At the PET-OMAD-S (machine-learned potential) level, CaScSb2 (I4/mmm, #139) shows an elastic modulus C44 of 24.96 GPa, a Poisson's ratio (Voigt–Reuss–Hill average) of 0.238, an aggregate compressional wave velocity VP of 3.808 km s⁻¹, a polycrystalline transverse sound velocity of 2.233 km s⁻¹ and a Debye temperature from elastic wave velocities of 246.0 K. According to PBEsol, KTlZn2P2 (P-3m1) has a formation energy per atom of -0.24 eV atom⁻¹.